When Re substituting for Ti in 1T-TiS2 in P-3m1 (1 in 9) is calculated with vdW-DF3-opt2, the substitution energy is 3.38 eV.

We ran r²SCAN+rVV10 on the (110) facet of SnPdAuAg in F-43m, No. 216 (9.2 Å thick) and found that its calculated VBM–CBM gap is 0.00 eV.

We ran r2SCAN on the (110) facet of NbTiSi4 in C2/m, No. 12 (10.2 Å thick) and found that its D(E) averaged from about 0.2 eV below to about 0.2 eV above E_F is 0.406 states/eV per atom.

When Re incorporated on the Ti sublattice in gamma′-Co3Ti (on 1 of 8 sublattice sites) is calculated with PBEsol, the D(E) averaged from about 0.4 eV below to about 0.4 eV above E_F is 1.280 states/eV per atom, the total spin magnetic moment of the cell is 0.000 Bohr magnetons and the largest atomic spin magnetic moment is 0.000 Bohr magnetons.

When the (001) surface of NbVB in I4/mmm (13.0 Å film) is calculated with r2SCAN, the mean nearest-neighbor separation is 2.371 Å, the extent of the slab's atomic coordinates along the surface normal is 11.00 Å and the shortest interatomic contact is 2.333 Å.

We ran r2SCAN on Nb2Zr3Hf3N8 in C2/m, No. 12 and found that its lattice constant a is 5.538 Å, its b-axis lattice constant is 3.197 Å and its lattice parameter c is 20.98 Å.

When the (010) facet of Ga2In3As3Sb2 in Imm2, No. 44 (4.3 Å thick) is calculated with r²SCAN+D3(BJ), the ionisation energy is 4.72 eV.

When Hf incorporated on the Nb sublattice in monoclinic wolframite NbScO4 (on 1 of 4 sublattice sites) is calculated with HSE06 (remark: doubtful: it includes the strain energy of another functional's geometry), the substitution energy is 1.30 eV.

When the (11-20) surface of RuPtAl4 in R-3m (6.2 Å film) is calculated with PBEsol, the work function φ is 4.41 eV.

We ran LDA on WTaSi in Pnma, No. 62 and found that its D(E) averaged from about 0.4 eV below to about 0.4 eV above E_F is 0.601 states/eV per atom.

When ordered AlP0.8As0.2 in Cm, No. 8 is calculated with MACE-MPA-0 (machine-learned potential), the G_VRH is 43.18 GPa, the Hill Young's modulus E_H is 112.5 GPa, the Poisson's ratio (Voigt–Reuss–Hill average) is 0.303, the Vickers hardness (empirical model) is 6.520 GPa, the longitudinal sound velocity v_l (polycrystalline) is 7.631 km s⁻¹ and the transverse sound velocity v_t of the polycrystalline aggregate is 4.059 km s⁻¹.

We ran WC on the (11-20) facet of ZnCd4STe4 in R3m, No. 160 (8.9 Å thick) and found that its calculated VBM–CBM gap is 1.39 eV.